Calculated properties

When wurtzite AlN with Zn on 8.33% of the cation sites and Hf on 8.33% of the cation sites ((0001) film at +2% biaxial strain, one quasi-random Al40Zn4Hf4N48 cell, lowest unconstrained path found for polarization reversal in 48 formula units) is calculated with r2SCAN+rVV10 (remark: not checked against measurements), the energy barrier for polarization reversal is 71.5 meV per formula unit. When wurtzite AlN with Y on 33.3% of the cation sites ((0001) film at 0% biaxial strain, one quasi-random Al32Y16N48 cell, lowest unconstrained path found for polarization reversal in 48 formula units) is calculated with r2SCAN+rVV10 (remark: not checked against measurements), the energy barrier for polarization reversal is 27.7 meV per formula unit. We ran LDA on polar orthorhombic (Pca21) ZrO2 with V on 6.25% of the cation sites and N on 3.12% of the anion sites (stress-free, one quasi-random Zr30V2O62N2 cell, uniform polarization reversal with the polar and spacer layers swapping roles) (remark: not checked against measurements) and found that its energy barrier for polarization reversal is 30.1 meV per formula unit, its energy of the switched state relative to the initial state, with the dopant sites unchanged is 15.8 meV per formula unit and its Ps along c (ΔP/2) is 50.6 μC/cm². We ran r2SCAN+rVV10 on HfO2 (polar orthorhombic Pca2₁) doped with Er on 6.25% of the cation sublattice and charge-balanced by vacancies on 1.56% of O sites ((111) film at -2% biaxial strain, one quasi-random Hf30Er2O63 cell, uniform polarization reversal with oxygen crossing the cation planes, through Pbcm) (remark: not checked against measurements) and found that its energy barrier for polarization reversal is 151.1 meV per formula unit, its energy of the switched state relative to the initial state, with the dopant sites unchanged is 8.4 meV per formula unit, its Ps along c (ΔP/2) is 66.0 μC/cm² and its out-of-plane spontaneous polarization is 39.3 μC/cm².